DFT results

According to hybrid DFT (HSE06), SrCaN4 [C2] has a density of states within about 0.2 eV of the Fermi level of 0.368 states/eV per atom.
At the MS-PBEl level, orthorhombic intermetallic CoNiAgIr [#25] (ε_[010] = -1%, uniaxial) shows a density of states within about 0.2 eV of the Fermi level of 0.884 states/eV per atom, a mean Fermi velocity of 3.090 10⁵ m/s, a spin polarisation near the Fermi level of -39.50 %, a largest spin moment on one atom of 2.065 μB, an energy relative to the unstrained cell of 1.169 meV/atom and a uniaxial stress, positive in tension of -2.440 GPa.
At the rVV10 level, monoclinic Nb2 Pd1 S4 Se2 [#12] (ε_[010] = -1%, uniaxial) shows a density of states within about 0.2 eV of the Fermi level of 0.174 states/eV per atom, an energy relative to the unstrained cell of 0.987 meV/atom and a uniaxial stress, positive in tension of -1.536 GPa.
At the DFT-LDA level, Sc4PSe3 [Pm-3m] (+1% biaxial strain in the (111) plane) (remark: doubtful) shows a density of states within about 0.2 eV of the Fermi level of 0.465 states/eV per atom.
At the SCAN+rVV10 level, orthorhombic intermetallic Ru4Al3Sn [#47] (at the lattice parameters of Ru4Al3Ge) shows a density of states within about 0.2 eV of the Fermi level of 0.639 states/eV per atom.
At the DFT (PBEsol) level, hexagonal hafnium gallium nitride Hf2GaN [#194] shows a density of states within about 0.2 eV of the Fermi level of 0.287 states/eV per atom, a shear modulus (Hill average) of 107.3 GPa, a Young's modulus (Hill average) of 266.3 GPa, an elastic constant C11 of 309.4 GPa, an elastic constant C12 of 94.35 GPa and an elastic constant C13 of 114.7 GPa.
According to DFT (PBEsol), cubic intermetallic ZrPtNi4 [#216] has a density of states within about 0.2 eV of the Fermi level of 1.063 states/eV per atom, a shear modulus (Hill average) of 107.0 GPa, a Young's modulus (Hill average) of 277.3 GPa, an elastic constant C11 of 358.5 GPa, an elastic constant C12 of 160.6 GPa and an elastic constant C44 of 112.7 GPa.
According to hybrid DFT (HSE06), Cd2AuAg [Fm-3m] has a density of states within about 0.2 eV of the Fermi level of 0.220 states/eV per atom and a mean Fermi velocity of 16.57 10⁵ m/s.
At the BEEF-vdW level, B1 NbC (ε_[111] = +0.75%, uniaxial) shows a density of states within about 0.2 eV of the Fermi level of 0.377 states/eV per atom, a mean Fermi velocity of 7.847 10⁵ m/s, an energy relative to the unstrained cell of 0.750 meV/atom and a uniaxial stress, positive in tension of 3.072 GPa.
At the TM level, orthorhombic intermetallic Zn3Al5 [#65] shows a density of states within about 0.2 eV of the Fermi level of 0.337 states/eV per atom.
At the hybrid DFT (HSE06) level, tetragonal intermetallic Rh3In [#139] (at the lattice parameters of Pd3In) shows a density of states within about 0.2 eV of the Fermi level of 0.388 states/eV per atom and a mean Fermi velocity of 3.231 10⁵ m/s.
According to MN15-L, tetragonal scandium titanium nitride Sc2TiN3 [#139] has a density of states within about 0.2 eV of the Fermi level of 0.197 states/eV per atom.
At the hybrid DFT (HSE06) level, NiAs-type PdTe (ε_[1-100] = +1.2%, uniaxial) shows a density of states within about 0.2 eV of the Fermi level of 0.389 states/eV per atom, a mean Fermi velocity of 6.796 10⁵ m/s, an energy relative to the unstrained cell of 0.209 meV/atom and a uniaxial stress, positive in tension of 0.391 GPa.
At the DFT (r2SCAN) level, rhombohedral Ga5 N3 P2 [#166] shows a density of states within about 0.2 eV of the Fermi level of 0.210 states/eV per atom.
At the hybrid DFT (HSE06) level, orthorhombic intermetallic Ag8CuNi [#65] (+3% (001) biaxial strain) (remark: doubtful) shows a density of states within about 0.2 eV of the Fermi level of 0.229 states/eV per atom and an energy relative to the unstrained cell of 7.289 meV/atom.
According to DFT (r2SCAN), orthorhombic intermetallic TiRhAl4 [#65] has a density of states within about 0.2 eV of the Fermi level of 0.640 states/eV per atom.
At the DFT (r2SCAN) level, V2CGe MAX phase shows a density of states within about 0.2 eV of the Fermi level of 0.605 states/eV per atom.
At the hybrid DFT (HSE06) level, hexagonal ordered Ta0.75Nb0.25N [#187] shows a density of states within about 0.2 eV of the Fermi level of 0.017 states/eV per atom.
At the HISS level, tetragonal platinum palladium silicide PtPdSi4 [#123] shows a density of states within about 0.2 eV of the Fermi level of 0.177 states/eV per atom.
According to DFT (PBEsol), cubic intermetallic MgScIrCu [#216] has a density of states within about 0.2 eV of the Fermi level of 0.545 states/eV per atom, a mean Fermi velocity of 4.968 10⁵ m/s, a shear modulus (Hill average) of 41.47 GPa, a Young's modulus (Hill average) of 112.1 GPa, an elastic constant C11 of 151.5 GPa and an elastic constant C12 of 112.8 GPa.
At the WC level, tetragonal intermetallic CaMgIn [#139] shows a density of states within about 0.2 eV of the Fermi level of 0.706 states/eV per atom.
According to hybrid DFT (HSE06), Mg2ScIn [P4/mmm] has a density of states within about 0.2 eV of the Fermi level of 0.434 states/eV per atom, a mean Fermi velocity of 6.824 10⁵ m/s, a shear modulus (Hill average) of 27.04 GPa, a Young's modulus (Hill average) of 69.71 GPa, an elastic constant C11 of 75.33 GPa and an elastic constant C12 of 66.19 GPa.
At the WC level, tetragonal yttrium zirconium indium oxide Y2ZrInO [#123] shows a density of states within about 0.2 eV of the Fermi level of 0.666 states/eV per atom.
At the DFT (PBEsol) level, SnGe [Cm] (on the lattice of AlGe) shows a density of states within about 0.2 eV of the Fermi level of 0.447 states/eV per atom and a mean Fermi velocity of 11.03 10⁵ m/s.
According to DFT (r2SCAN), orthorhombic intermetallic CrRh2 [#63] has a density of states within about 0.2 eV of the Fermi level of 0.851 states/eV per atom.
According to TM, hexagonal intermetallic LaCoZn [#187] (at the lattice parameters of LaIrZn) has a density of states within about 0.2 eV of the Fermi level of 1.072 states/eV per atom, a mean Fermi velocity of 2.636 10⁵ m/s, a spin polarisation near the Fermi level of -23.37 % and a largest spin moment on one atom of 0.935 μB.
According to DFT (PBEsol), tetragonal intermetallic TiVW6 [#123] (remark: doubtful: the average over energy may be far from the value at the Fermi level itself, and can even change the other way) has a density of states within about 0.2 eV of the Fermi level of 0.541 states/eV per atom.
According to sX-LDA, Ba2NiAuAs2 [P-6m2] has a density of states within about 0.2 eV of the Fermi level of 0.199 states/eV per atom.
According to DFT (PBEsol), HfAg2 [P4/nmm] (at 2.5 GPa) (remark: doubtful) has a density of states within about 0.2 eV of the Fermi level of 0.358 states/eV per atom.
According to r2SCAN+D4, tetragonal lanthanum silver silicide LaAgSi [#119] has a density of states within about 0.2 eV of the Fermi level of 0.661 states/eV per atom.
At the r2SCAN+SOC level, tetragonal intermetallic RuCu8 [#139] (external pressure of 12 GPa) shows a density of states within about 0.2 eV of the Fermi level of 0.603 states/eV per atom.
According to hybrid DFT (HSE06), Au3InSnBi [R3] (+5.4% shear strain between [11-20] and [1-100]) has a density of states within about 0.2 eV of the Fermi level of 0.333 states/eV per atom, an energy relative to the unstrained cell of 1.135 meV/atom and a shear stress of 0.281 GPa.